Calculated properties

1. beta-BeO: HSE06 computed smallest direct gap 9.180 eV [observed: BeO (wurtzite, P63mc): band gap = 10.59 eV]
2. Sc2Se3 (C2/c): evGW0@r2SCAN computed smallest direct gap 2.074 eV [observed: Sc2Se3 (Fddd): band gap = 2.13 eV]
3. InAl3P3As (Pmm2): WC+SOC computed smallest direct gap 1.397 eV
4. In2Ga3As3P2 (R3m): HSE06 computed smallest direct gap 0.814 eV, hole mass (harmonic mean over directions) 0.171 m_e
5. Na2Bi2O2SSe (P4mm), +1.5% uniaxial strain along [001]: BLYP computed smallest direct gap 1.173 eV
6. Cs2LiAlCl6 (Fm-3m), at 1.5 GPa: PBE0-1/3 computed smallest direct gap 6.916 eV
7. In5Al2As4P3 (R3m), +4.5% shear strain between [1-100] and [0001]: HSE06 computed smallest direct gap 1.026 eV, energy relative to the unstrained cell 5.153 meV/atom, shear stress 1.444 GPa
8. ilmenite SnTiO3: PBEsol computed smallest direct gap 1.441 eV
9. Cd2Zn3STe4 (R3m): HSE06 computed smallest direct gap 1.057 eV, hole mass (harmonic mean over directions) 0.276 m_e
10. Pb3Zn2SeTe4 (R3m), on the lattice of Hg3Zn2SeTe4: HISS+SOC computed smallest direct gap 0.717 eV
11. ordered InTe0.5S0.5 (Pmn21), +2% uniaxial strain along [001]: HSE06 computed smallest direct gap 1.911 eV
12. O (Cmcm): SCAN+rVV10 computed smallest direct gap 1.195 eV